Task: estimate the r²SCAN+rVV10 result for an O atom (in OH; bonded to H, and to Si of the surface) of reacted OH (bonded to the surface, from which CH3 came loose) on amorphous SiO2 with 4.1 Si-CH3 per nm² (coverage 0.69 per nm²) (remark: one small patch, and a learned potential made the glass; other products may be lower).
Answer: bond distance R(O–H) 0.96 Å, O–Si bond length to the surface 1.64 Å and Δz above the uppermost heavy atom of the adsorbate-free surface -1.8 Å

Q: What does r²SCAN+rVV10 give for a surface O atom (bonded to H and Al, and to Al of the adsorbate; 0.2 Å below the adsorbate-free surface's top heavy atom) beside reacted AlMe3 (split into C2H6Al (on O) and CH3 (on Al)) on OH-terminated amorphous Al$_{2}$O$_{3}$ (7.2 OH nm⁻²) (areal coverage of 0.90 per square nanometer) (remark: one small patch, and a learned potential made the glass; the surface is metastable, as it has a lower form; other products may be lower)?
A: The bond distance R(O–H) is 0.96 Å, the bond distance R(O–Al) is 1.81 Å and the surface–adsorbate O–Al bond length is 1.89 Å.